{"formula": "RbVBr3", "sg": "P63/mmc", "case": "-0.75% uniaxial strain along [1-100]", "xc": "MACE-MPA-0 (machine-learned potential)", "energy relative to the unstrained cell [meV/atom]": 0.139, "uniaxial stress, positive in tension [GPa]": -0.183}
{"formula": "Rb3KCu2Sb2", "sg": "Pm", "case": "-1.2% uniaxial strain along [100]", "xc": "DFT (PBEsol)", "energy relative to the unstrained cell [meV/atom]": 0.223, "uniaxial stress, positive in tension [GPa]": -0.126}
{"formula": "ZrCo5", "sg": "F-43m", "case": "-2.4% uniaxial strain along [111]", "xc": "DFT (LDA)", "energy relative to the unstrained cell [meV/atom]": 5.543, "uniaxial stress, positive in tension [GPa]": -6.498}
{"formula": "SrCaF4", "sg": "P4/mmm", "case": "-3% biaxial strain in the (001) plane, other dimensions held", "xc": "PET-OMAD-S (machine-learned potential)", "energy relative to the unstrained cell [meV/atom]": 16.15, "mean in-plane stress, positive in tension [GPa]": -6.358}
{"formula": "C3Si7", "sg": "Cm", "case": "+2.4% biaxial strain in the (001) plane, other dimensions held", "xc": "MEAM (force field)", "energy relative to the unstrained cell [meV/atom]": 15.47, "mean in-plane stress, positive in tension [GPa]": 6.978}
{"formula": "TiSn3S7Se", "sg": "R3m", "case": "+2% uniaxial strain along [0001]", "xc": "DFT (r2SCAN)", "energy relative to the unstrained cell [meV/atom]": 2.341, "uniaxial stress, positive in tension [GPa]": 1.698}
{"formula": "In2Ga3P4Sb", "sg": "R3m", "case": "-1.5% uniaxial strain along [11-20]", "xc": "BEEF-vdW", "energy relative to the unstrained cell [meV/atom]": 1.348, "uniaxial stress, positive in tension [GPa]": -1.248}
{"formula": "MgZn2O3", "sg": "P3m1", "case": "-1.2% uniaxial strain along [11-20]", "xc": "DFT (PBEsol)", "energy relative to the unstrained cell [meV/atom]": 0.666, "uniaxial stress, positive in tension [GPa]": -1.461}